{"compound": "polar orthorhombic (Pca21) HfO2 with Sc on 12.5% of the cation sites and W on 6.25% of the cation sites", "system": "stress-free, one quasi-random Hf26Sc4W2O64 cell, uniform polarization reversal with the polar and spacer layers swapping roles", "method": "r2SCAN+rVV10", "remark": "not checked against measurements", "energy difference between the reversed and initial states at fixed dopant positions [meV per formula unit]": -0.5, "Ps = ΔP/2 along the c axis [μC cm⁻²]": 50.0}
{"compound": "HfO2 (polar orthorhombic, No. 29) doped with Ba and W on 6.25% and 6.25% of the cation sites respectively", "system": "stress-free cell, one SQS of composition Hf28Ba2W2O64, uniform +P to -P reversal, polar ↔ spacer layers", "method": "GGA-PBEsol", "remark": "not checked against measurements", "energy difference between the reversed and initial states at fixed dopant positions [meV per formula unit]": -9.3, "Ps = ΔP/2 along the c axis [μC cm⁻²]": 51.4}
{"compound": "polar orthorhombic Hf0.5Zr0.5O2 (space group Pca2_1) with 3.12% of the cations replaced by Sc and 1.56% of the anions replaced by F", "system": "stress-free cell, one SQS of composition Zr16Hf15ScO63F, uniform +P to -P reversal, polar ↔ spacer layers", "method": "r²SCAN", "remark": "not checked against measurements", "energy difference between the reversed and initial states at fixed dopant positions [meV per formula unit]": 16.0, "Ps = ΔP/2 along the c axis [μC cm⁻²]": 50.9}